crystal, symmetry, method, K0 [GPa]
SrRu₂GeAs, #107, PBEsol, 98
Ta3NbNi2, Amm2, MACE-MPA-0 (machine-learned potential), 182
Mo₃Ge₄Si₂, #21, PET-MAD-S 1.6 (machine-learned potential), 165
Rb₂HfBr₆, #87, PBEsol, 11
RbKAuP, P21/m, PBEsol, 23
CdHgZn2O4, R3m, SevenNet-0 (machine-learned potential), 101
SnBiO₂Br, #107, rev-vdW-DF2, 42
Ag₂ZnSiS₃Se, #8, PBEsol, 69
LaTeF, #187, PET-OMAD-S (machine-learned potential), 46
Ca₄TaNbN₆, #5, PET-OMat-S (machine-learned potential), 118
CuIn₂PSe₂, #119, PET-OMat-S (machine-learned potential), 55
In₂AlGaTe₄, #1, r²SCAN, 16
Hf₃ZrO₈, #1, MACE-MPA-0 (machine-learned potential), 201
CdIn₂SiAs₄, #121, PET-OMAD-S (machine-learned potential), 58
CaYZn₂Ge₂, #164, HSEsol, 69
PtRuCuAl, P42/mmc, PBEsol, 226
LaRh₂B₂N, #139, PET-OMAD-S (machine-learned potential), 189
HfSn₂S₄Se₂, #164, optB88-vdW, 35
CaMg₂P₂, #164, PBEsol, 60
CrMoIr₈, #83, PBEsol, 337
NbRuIrCu, #47, MACE-MPA-0 (machine-learned potential), 288
Ti6ZnSb2, P-62m, PBEsol, 125
ZrMoSi, Pnma, r²SCAN, 188
Cu₂InAlS₄, #121, PBEsol, 84